DFT results

compound  symmetry  case  functional  remark  result  lab value
Ga5Al3As4Sb4  Cm  neutral As vacancy (site 2 of 4), 32-atom cell, from the pure elements  r2SCAN  doubtful  formation energy 3.45 eV  -
Ta<sub>7</sub>MoSi<sub>4</sub>  C2  middle pair  HSE06  -  DOS near E<sub>F</sub> (about ±0.4 eV) 0.451 states/eV per atom  -
Cr  Im-3m  (311) surface, 6.4 Å film  HSE12s  doubtful: it includes the strain energy of another functional's geometry  surface energy 4.20 J/m^2  Cr (Im-3m): mean surface energy = 2.3 J/m² (solid at melting point)
Ga<sub>3</sub>AlP<sub>4</sub>  P3m1  Pb<sub>Al</sub> center (site 1 of 2), 1 in 6  B1WC  doubtful  total magnetic moment per cell 0.500 μ_B; maximum spin magnetic moment on a single atom 0.060 μ_B  -
HfCuSiAs  P4/nmm  (100) slab, 3.6 Å film  HSE06  doubtful  work function φ 4.83 eV  -
Au<sub>3</sub>In  Pm-3m  Au<sub>i</sub><sup>0</sup> center, 32-atom cell  PBEsol  -  DOS near E<sub>F</sub> (about ±0.4 eV) 0.294 states/eV per atom  -
Eu<sub>3</sub>Bi<sub>2</sub>S<sub>4</sub>F<sub>4</sub>  I4/mmm  two-dimensional structure, 2 layers  rVV10  -  work function φ 3.39 eV  -
MnSi<sub>2</sub>  I4/mmm  (001) slab, 7.3 Å film  LDA  -  work function φ 4.69 eV  -
CrFe<sub>2</sub>Pd<sub>8</sub>  C2/m  (100) slab, 13.2 Å film  r2SCAN+rVV10  not the ground state  DOS near E<sub>F</sub> (about ±0.2 eV) 0.820 states/eV per atom; electron spin polarization in an energy window around E<sub>F</sub> -1.22 %; maximum spin magnetic moment on a single atom 3.596 μ_B  -
Ga<sub>8</sub>PAs<sub>6</sub>Sb  Cm  -  MACE-MPA-0 (machine-learned potential)  -  bulk modulus B<sub>0</sub> 62 GPa  -
Bi<sub>5</sub>SbSe<sub>2</sub>Te<sub>7</sub>  P1  -  HSE06+D3(BJ)  -  theoretical widest DOS gap near the Fermi level E<sub>F</sub> 0.417 eV; theoretical HOMO-LUMO gap 0.417 eV  -
V3AsN  Cmcm  (110) surface, 8.8 Å film  r2SCAN+D3(BJ)-ATM  -  work function φ 3.93 eV  -
Ag2HgSiSeTe3  Cm  (010) surface, 8.8 Å film  r2SCAN  -  VBM depth below vacuum 5.55 eV  -
CoAsO<sub>4</sub>  Pnc2  -  DD-PBE0  -  theoretical widest DOS gap near the Fermi level E<sub>F</sub> 2.556 eV; theoretical HOMO-LUMO gap 2.556 eV  -
In<sub>2</sub>Ga<sub>5</sub>AlP<sub>8</sub>  P3m1  Va<sub>In</sub><sup>0</sup> center (site 1 of 2), 48-atom cell, from the pure elements  AM05  doubtful: it includes the strain energy of another functional's geometry  formation energy 2.93 eV  -
PdAu<sub>2</sub>Sn<sub>2</sub>  C2/c  Pd<sub>i</sub><sup>0</sup> center, 30-atom cell, from the pure elements  HSE06  doubtful: it includes the strain energy of another functional's geometry  formation energy -0.11 eV  -
AlB2-type MgB<sub>2</sub>  P6/mmm  Mo<sub>Mg</sub> center, 1 in 8  r2SCAN  -  energy of substitution -0.63 eV  -
Zn8CdSe9  Cm  middle pair  r2SCAN+rVV10  -  theoretical widest DOS gap near the Fermi level E<sub>F</sub> 1.733 eV; theoretical HOMO-LUMO gap 1.733 eV  -
VBiO3  Pnma  (100) surface, 11.2 Å film  PBEsol  -  DOS near E<sub>F</sub> (about ±0.2 eV) 0.595 states/eV per atom; electron spin polarization in an energy window around E<sub>F</sub> 86.32 %; maximum spin magnetic moment on a single atom 1.518 μ_B  -
Cu3PSe4  Pmn21  Sn substituting for Cu (site 1 of 2), 1 in 12  r2SCAN  -  lattice parameter along the a axis 8.085 angstrom; b 6.590 angstrom; c lattice constant 6.370 angstrom; mean dopant-site bond length (CN = 4) 2.843 angstrom; volumetric strain based on volume per atom 4.010 %  -
La<sub>2</sub>Au<sub>4</sub>Ga<sub>3</sub>Sb  P-4m2  Ga<sub>i</sub><sup>0</sup> center, 30-atom cell, from the pure elements  BLYP  doubtful: it includes the strain energy of another functional's geometry  formation energy 2.20 eV  -
Ca<sub>2</sub>YAu<sub>2</sub>AgIn<sub>3</sub>  Amm2  (010) slab, 20.3 Å film  r2SCAN  -  surface energy 0.99 J/m^2  -
Ti<sub>3</sub>GeC  Cmcm  (110) slab, 6.0 Å film  r2SCAN  -  theoretical band gap E<sub>g</sub> 0.00 eV  -
In<sub>6</sub>AlP<sub>7</sub>  Cm  Va<sub>In</sub><sup>0</sup> center (site 3 of 3), 28-atom cell, from the pure elements  r2SCAN  -  formation energy 4.86 eV  -